DFT-r2SCAN run on Ti2Cr in No. 63, uniaxially strained by -1.2% along [010] finished: cell volume per atom = 15.0 A^3/atom
DFT-HSE06 run on Ba2SSe in R-3m, -2.4% uniaxial strain along [0001], other dimensions held finished: mean nearest-neighbour (NN) spacing = 3.215 Å, d_min(Ba–first shell) = 3.197 Å, d_max from Ba to its first coordination shell = 3.267 Å
DFT-HSE06 run on Ca3N2 in No. 164, under biaxial strain of -2.4% in the (10-10) plane finished: cell volume per atom = 17.0 A^3/atom
MACE-MPA-0 (machine-learned potential) run on SrRhSn in No. 129 finished: E_form = -0.64 eV/atom
PET-MAD-S 1.6 (machine-learned potential) run on HfNbTi2C4 in No. 65 (remark: without LO-TO splitting) finished: top zone-centre optical mode = 757 cm^-1
DFT-PBEsol run on V5RuGa2 in No. 115 finished: lowest optical phonon frequency at Γ (imaginary shown as negative) = 136.6 cm^-1
RPA@r2SCAN run on TaNbB4 in No. 47, SL with (m, n) = (1, 1) finished: E_form = -0.71 eV/atom
LDA+SOC run on HfNbC2 in No. 166, under biaxial strain of +3% in the (11-20) plane (remark: doubtful: the average over energy may be far from the value at the Fermi level itself, and can even change the other way) finished: DOS within ~0.2 eV of E_F = 0.348 states/eV per atom
DFT-PBEsol run on Sc2CuAl in Amm2 finished: DOS within ~0.2 eV of E_F = 0.905 states/eV per atom, Fermi velocity averaged over the Fermi surface = 2.701 10⁵ m/s, Voigt–Reuss–Hill shear modulus = 37.75 GPa, Hill-averaged Young's modulus = 98.28 GPa, isotropically averaged Drude plasma energy = 3.367 eV, (ρλ)_avg over directions = 14.63 10⁻¹⁶ Ω m²
rVV10 run on Sb2S3 in No. 2 finished: theoretical density = 3.947 g/cm^3, mean nearest-neighbour (NN) spacing = 2.498 Å, unit cell dimension a = 6.357 Å, unit-cell parameter b = 8.729 Å, c-axis length = 10.61 Å, average distance from the Sb site to its 3 nearest neighbors = 2.515 Å; vs experiment: Sb2S3 (stibnite, Pnma): density = 4.5 g/cm³
DFT-HSE06 run on NbRh2Zn in No. 69 finished: cell volume per atom = 14.4 A^3/atom
DFT-PBEsol run on HP-Bi2O3, under biaxial strain of -1.6% in the (0001) plane finished: calculated energy gap = 1.53 eV; vs experiment: unstrained Bi2O3 (α, monoclinic, P21/c): band gap = 2.8 eV
RS-DDH run on KLaO2 in No. 194 finished: calculated energy gap = 6.28 eV
LAK run on CoPtSi4 in No. 123 finished: E_form = -0.28 eV/atom
r2SCAN+rVV10 run on ZrFePt2 in No. 12 finished: DOS within ~0.4 eV of E_F = 0.471 states/eV per atom, degree of spin polarisation around E_F = -54.50 %, largest local magnetic moment (spin contribution) = 2.707 μ_B
DFT-PBEsol run on double perovskite MgLa2GeO6 finished: lowest optical phonon frequency at Γ (imaginary shown as negative) = 23.31 cm^-1